Simulation summary

LAK on r2SCAN geometries gives an In atom (bonded to 5 O; 3.39 Å from the defect) at an O vacancy (charge +2; the missing O was bonded to 1 In and 3 Zn; nearest metals Zn at 1.8 Å, In at 2.5 Å, Zn at 2.5 Å, Zn at 2.6 Å and In at 3.3 Å) in amorphous indium zinc oxide with an atomic In:Zn ratio of 1:2 (remark: such values missed their lab check, which had only other elements; a learned potential made the glass; includes a lasting rearrangement of the glass) an indium-115 quadrupolar coupling C_Q of 240 MHz. r2SCAN+rVV10 predicts that wurtzite-type ZnS with cadmium substituted on 33.3% of the cation sites (zero external stress, random alloy modelled by one Zn32Cd16S48 SQS, no domain walls) (remark: not checked against measurements) has a piezoelectric tensor component e33 of 0.33 C m⁻², a piezoelectric tensor component e31 of -0.22 C m⁻², a piezoelectric tensor component e15 of -0.17 C m⁻² and an e31,f piezoelectric coefficient of a substrate-clamped film of -0.34 C m⁻².